First-principles data

formula & symmetry & functional & remark & bulk/shear modulus ratio & longitudinal speed of sound [km s⁻¹] & shear-wave speed cs [km s⁻¹] & average elastic wave velocity vm [km s⁻¹] & Debye temperature [K] & minimum lattice thermal conductivity [W/m-K] \\
\hline
orthorhombic Sc-Pt-Al compound Sc2Pt3Al5 & Cmc21 & r2SCAN meta-GGA & metallic, and in good metals electrons carry most of the heat & 2.85 & 4.94 & 2.42 & 2.71 & 315 & 0.83 \\
tetragonal Hf-Zn compound Hf5Zn3 & P4/mmm & r2SCAN meta-GGA & metallic, and in good metals electrons carry most of the heat & 2.03 & 4.08 & 2.23 & 2.48 & 277 & 0.67 \\
rhombohedral cobalt sesquioxide & R-3c & r2SCAN+U & - & 1.60 & 8.82 & 5.15 & 5.71 & 834 & 2.6 \\
tetragonal Co-Au-Zn compound CoAu2Zn5 & I4/mmm & r2SCAN meta-GGA & metallic, and in good metals electrons carry most of the heat & 3.39 & 3.92 & 1.80 & 2.03 & 249 & 0.71 \\
cubic Ho-Pt-In compound HoPt4In & F-43m & r2SCAN meta-GGA & metallic, and in good metals electrons carry most of the heat & 3.02 & 4.02 & 1.93 & 2.17 & 246 & 0.64 \\
monoclinic zinc diazide & P21/c & r2SCAN+rVV10 & - & 2.30 & 4.12 & 2.16 & 2.42 & 304 & 0.84 \\
monoclinic yttrium palladium germanide (Y3Pd7Ge4) & C2/m & r2SCAN meta-GGA & metallic, and in good metals electrons carry most of the heat & 2.67 & 4.71 & 2.35 & 2.64 & 301 & 0.77 \\
rhombohedral BaCa2P2O8 & R-3 & r2SCAN meta-GGA & - & 2.60 & 5.68 & 2.86 & 3.21 & 411 & 1.2 \\
monoclinic La-Co-Ga compound La3Co2Ga4 & C2/m & r2SCAN meta-GGA & metallic, and in good metals electrons carry most of the heat & 1.99 & 3.90 & 2.14 & 2.38 & 254 & 0.58 \\
Mn10Ge3Si3 & P-62m & r2SCAN meta-GGA & metallic, and in good metals electrons carry most of the heat & 1.70 & 5.90 & 3.39 & 3.76 & 473 & 1.3 \\
triclinic C18H16BrN & P-1 & r2SCAN+rVV10 & - & 3.18 & 3.15 & 1.48 & 1.67 & 236 & 0.77 \\
W3MoTe6Se2 & P3m1 & r2SCAN+rVV10 & - & 1.30 & 3.13 & 1.93 & 2.13 & 219 & 0.46 \\
Zr4Ru & I4/m & r2SCAN meta-GGA & metallic, and in good metals electrons carry most of the heat & 2.34 & 4.89 & 2.55 & 2.85 & 309 & 0.74 \\
orthorhombic Sc-W-Ru compound Sc2WRu3 & Cmmm & r2SCAN meta-GGA & metallic, and in good metals electrons carry most of the heat & 1.91 & 5.70 & 3.16 & 3.52 & 418 & 1.1 \\
triclinic AgMnP2O8 & P-1 & r2SCAN+U & - & 0.93 & 4.59 & 3.05 & 3.34 & 427 & 1.1 \\
tetragonal dysprosium nickel silicide (DyNi10Si2) & P4/nmm & r2SCAN meta-GGA & metallic, and in good metals electrons carry most of the heat & 2.25 & 5.81 & 3.07 & 3.43 & 450 & 1.3 \\
orthorhombic perovskite gadolinium orthogallate & - & r2SCAN meta-GGA & - & 2.17 & 6.24 & 3.34 & 3.73 & 495 & 1.4 \\
La3Zn2In4 & C2/m & r2SCAN meta-GGA & metallic, and in good metals electrons carry most of the heat & 1.58 & 3.93 & 2.30 & 2.55 & 253 & 0.53 \\
CoPS & Pmn21 & r2SCAN meta-GGA & - & 1.25 & 8.08 & 5.03 & 5.54 & 694 & 1.8 \\
Nd2O2Te & I4/mmm & r2SCAN meta-GGA & - & 2.03 & 4.32 & 2.35 & 2.63 & 282 & 0.65 \\
trigonal La-Mg-Zn compound La2MgZn6 & P-3m1 & r2SCAN meta-GGA & metallic, and in good metals electrons carry most of the heat & 4.71 & 3.51 & 1.43 & 1.62 & 176 & 0.47 \\
rhombohedral thallium yttrium indium bromide (TlYIn2Br6) & R3 & r2SCAN+rVV10 & - & 3.44 & 1.89 & 0.86 & 0.97 & 89 & 0.19 \\
orthorhombic NbSr3As3O & Pnma & r2SCAN+rVV10 & - & 2.12 & 4.22 & 2.27 & 2.54 & 250 & 0.53 \\
Sr5Si3F & I4/mcm & r2SCAN meta-GGA & metallic, and in good metals electrons carry most of the heat & 1.45 & 4.61 & 2.76 & 3.06 & 298 & 0.60 \\
CuMgO2 & I41/amd & r2SCAN meta-GGA & - & 1.77 & 7.28 & 4.13 & 4.60 & 641 & 1.9 \\
BiTeO4 & Cc & r2SCAN meta-GGA & - & 2.03 & 4.12 & 2.25 & 2.50 & 309 & 0.82 \\
tetragonal magnesium palladium telluride (MgPd7Te2) & I4/mmm & r2SCAN meta-GGA & metallic, and in good metals electrons carry most of the heat & 3.44 & 4.31 & 1.97 & 2.22 & 253 & 0.67 \\
orthorhombic yttrium cobalt boride (Y3CoB7) & Cmcm & r2SCAN meta-GGA & metallic, and in good metals electrons carry most of the heat & 1.13 & 8.06 & 5.13 & 5.64 & 746 & 2.0 \\
tetragonal lanthanum cobalt silicide (LaCo9Si4) & I4/mcm & r2SCAN meta-GGA & metallic, and in good metals electrons carry most of the heat & 2.45 & 6.28 & 3.23 & 3.61 & 465 & 1.3 \\
Sn2SeS & Pmn21 & r2SCAN+rVV10 & - & 1.49 & 3.26 & 1.94 & 2.15 & 216 & 0.45 \\
orthorhombic calcium silver tin nitride (Ca4AgSnN2) & Amm2 & r2SCAN meta-GGA & metallic, and in good metals electrons carry most of the heat & 1.72 & 4.77 & 2.73 & 3.03 & 326 & 0.74 \\
rhombohedral lanthanum bismuth oxide (LaBiO3) & R3c & r2SCAN meta-GGA & - & 2.48 & 3.02 & 1.55 & 1.73 & 200 & 0.51 \\